Computed values

r2SCAN+SOC predicts that Mo_V (site 1 of 3) in V10Ga6C (P-31m, #162) (1-in-20 replacement) has a mean density of states in a window of roughly ±0.4 eV centred on EF of 0.658 states/eV per atom.
r2SCAN meta-GGA gives Y4GeBi2Te (P2/m, #10) a cell length a of 7.575 Å, a lattice constant b of 4.360 Å and a lattice constant c of 7.580 Å.
r2SCAN meta-GGA predicts that a (11-20)-oriented RbTmO2 surface (R-3m, #166) (film thickness 3.4 Å) has a surface energy γ of 0.7 J m⁻².
HISS gives a (100)-oriented Cs2AuMnBr6 surface (I4/mmm, #139) (film thickness 3.9 Å) (remark: doubtful: it includes the strain energy of another functional's geometry) a surface energy γ of 0.1 J m⁻².
r2SCAN meta-GGA gives PtCu3Zn4 (Pmma, #51) a cell length a of 8.581 Å, a lattice constant b of 5.491 Å and a lattice constant c of 4.409 Å.
optB86b-vdW gives the (11-20) surface of NiAuSnSb (P3m1) (4.1 Å film) a WF of 4.4 eV.
r2SCAN+D3(BJ)-ATM predicts that a (11-20)-oriented Ca5Mg surface (P-6m2, #187) (film thickness 5.7 Å) has a surface energy γ of 0.6 J m⁻².
HSE06 hybrid DFT gives Te_Se (next to 1 In and 3 Sn) in In3Sn3Se8 (R-3m, #166) (1-in-16 replacement) a mean density of states in a window of roughly ±0.4 eV centred on EF of 0.319 states/eV per atom.